OH-covered wurtzite ZnO(0001) with 5.6 bridging OH groups per nm², reaction O-InMe(dmp)* + H2O → O-In(OH)(dmp)* + CH4 (co-reactant's ligand exchange; following O-H* + InMe2(dmp) → O-InMe(dmp)* + CH4; the grafted In is bonded to one O and one OH of the surface; dmp = 3-dimethylaminopropyl), periodic surface cell, 1.08 nm²
functional: transition-state theory on r2SCAN+rVV10
remark: this method missed its lab check on barriers; a higher saddle may lie on the way; other bonds change too; the polar slab has an unscreened field; the reference surface relaxed to a lower form
log10 of the rate of crossing the barrier in s⁻¹ (from the gas at 1 Torr, per free site, 200 °C): -2.1
log10 of the rate of crossing the barrier in s⁻¹ (from the gas at 1 Torr, per free site, 300 °C): -1.4
log10 of the rate of crossing the barrier in s⁻¹ (from the gas at 1 Torr, per free site, 400 °C): -0.9
log10 of the rate constant of crossing the barrier in s⁻¹ (from the adsorbed state, 100 °C): -5.3
log10 of the rate constant of crossing the barrier in s⁻¹ (from the adsorbed state, 200 °C): -1.3
log10 of the rate constant of crossing the barrier in s⁻¹ (from the adsorbed state, 300 °C): 1.3